Simulation summary

formula & symmetry & case & method & result \\
\hline
EuAg$_{2}$GaGe (europium silver gallium germanide) & #107 & - & HSE06 & calculated electronic band gap 0.00 eV \\
intermetallic MoNi$_{5}$ & #65 & external pressure of 4 GPa & r²SCAN & average volume per atom 11.0 Å³/atom \\
intermetallic ZrRhPdAu & #47 & - & vdW-DF-cx & average volume per atom 16.1 Å³/atom \\
ordered Sc$_{0.25}$Ga$_{0.25}$Al$_{0.5}$N & #6 & external pressure of 16 GPa & mBJ & calculated electronic band gap 4.57 eV \\